Calculated properties

Formula	Space group	Method	Result
monoclinic SiP2O7	P2_1/c	r2SCAN meta-GGA	rms vibrational amplitude of silicon along a single axis at T = 298 K 0.059 angstrom; rms vibrational amplitude of phosphorus along a single axis at T = 298 K 0.056 angstrom; rms vibrational amplitude of oxygen along a single axis at T = 298 K 0.080 angstrom
K2PtCl6-type Cs2TcCl6	-	r²SCAN+rVV10	rms vibrational amplitude of cesium along a single axis at T = 298 K 0.151 angstrom; rms vibrational amplitude of technetium along a single axis at T = 298 K 0.126 angstrom; rms vibrational amplitude of chlorine along a single axis at T = 298 K 0.150 angstrom
BaV2(P2O7)2	P-1	r²SCAN+U	rms vibrational amplitude of barium along a single axis at T = 298 K 0.114 angstrom; rms vibrational amplitude of vanadium along a single axis at T = 298 K 0.068 angstrom; rms vibrational amplitude of phosphorus along a single axis at T = 298 K 0.071 angstrom; rms vibrational amplitude of oxygen along a single axis at T = 298 K 0.094 angstrom
TlErS2	R-3m	r²SCAN+rVV10	rms vibrational amplitude of thallium along a single axis at T = 298 K 0.147 angstrom; rms vibrational amplitude of erbium along a single axis at T = 298 K 0.086 angstrom; rms vibrational amplitude of sulfur along a single axis at T = 298 K 0.092 angstrom
RuAsTe	P21/c	r2SCAN meta-GGA	rms vibrational amplitude of ruthenium along a single axis at T = 298 K 0.053 angstrom; rms vibrational amplitude of arsenic along a single axis at T = 298 K 0.062 angstrom; rms vibrational amplitude of tellurium along a single axis at T = 298 K 0.060 angstrom
BaY2Si3O10	P2_1/m	r2SCAN meta-GGA	rms vibrational amplitude of barium along a single axis at T = 298 K 0.093 angstrom; rms vibrational amplitude of yttrium along a single axis at T = 298 K 0.074 angstrom; rms vibrational amplitude of silicon along a single axis at T = 298 K 0.070 angstrom; rms vibrational amplitude of oxygen along a single axis at T = 298 K 0.095 angstrom
rhombohedral AlF3	-	r2SCAN meta-GGA	rms vibrational amplitude of aluminum along a single axis at T = 298 K 0.062 angstrom; rms vibrational amplitude of fluorine along a single axis at T = 298 K 0.087 angstrom
Gd3MoO7	P2_12_12_1	r²SCAN+U	rms vibrational amplitude of gadolinium along a single axis at T = 298 K 0.070 angstrom; rms vibrational amplitude of molybdenum along a single axis at T = 298 K 0.059 angstrom; rms vibrational amplitude of oxygen along a single axis at T = 298 K 0.088 angstrom
IrP2	P21/c	r2SCAN meta-GGA	rms vibrational amplitude of iridium along a single axis at T = 298 K 0.045 angstrom; rms vibrational amplitude of phosphorus along a single axis at T = 298 K 0.054 angstrom
SrVSeO6	P-31c	r2SCAN meta-GGA	rms vibrational amplitude of strontium along a single axis at T = 298 K 0.091 angstrom; rms vibrational amplitude of vanadium along a single axis at T = 298 K 0.077 angstrom; rms vibrational amplitude of selenium along a single axis at T = 298 K 0.071 angstrom; rms vibrational amplitude of oxygen along a single axis at T = 298 K 0.090 angstrom
P3-NaVS2	-	r2SCAN meta-GGA	rms vibrational amplitude of sodium along a single axis at T = 298 K 0.123 angstrom; rms vibrational amplitude of vanadium along a single axis at T = 298 K 0.091 angstrom; rms vibrational amplitude of sulfur along a single axis at T = 298 K 0.088 angstrom
ScIn2VO6	R3	r²SCAN+U	rms vibrational amplitude of scandium along a single axis at T = 298 K 0.067 angstrom; rms vibrational amplitude of indium along a single axis at T = 298 K 0.067 angstrom; rms vibrational amplitude of vanadium along a single axis at T = 298 K 0.063 angstrom; rms vibrational amplitude of oxygen along a single axis at T = 298 K 0.077 angstrom
VRhAs	Pnma	r2SCAN meta-GGA	rms vibrational amplitude of vanadium along a single axis at T = 298 K 0.072 angstrom; rms vibrational amplitude of rhodium along a single axis at T = 298 K 0.063 angstrom; rms vibrational amplitude of arsenic along a single axis at T = 298 K 0.063 angstrom
MgHfIrAl	F-43m	r2SCAN meta-GGA	rms vibrational amplitude of magnesium along a single axis at T = 298 K 0.086 angstrom; rms vibrational amplitude of hafnium along a single axis at T = 298 K 0.062 angstrom; rms vibrational amplitude of iridium along a single axis at T = 298 K 0.065 angstrom; rms vibrational amplitude of aluminum along a single axis at T = 298 K 0.076 angstrom
distorted infinite-layer CaFeO2	-	r²SCAN+U	rms vibrational amplitude of calcium along a single axis at T = 298 K 0.082 angstrom; rms vibrational amplitude of iron along a single axis at T = 298 K 0.077 angstrom; rms vibrational amplitude of oxygen along a single axis at T = 298 K 0.087 angstrom
Na6MnSe4	P6_3mc	r²SCAN+rVV10	rms vibrational amplitude of sodium along a single axis at T = 298 K 0.163 angstrom; rms vibrational amplitude of manganese along a single axis at T = 298 K 0.120 angstrom; rms vibrational amplitude of selenium along a single axis at T = 298 K 0.132 angstrom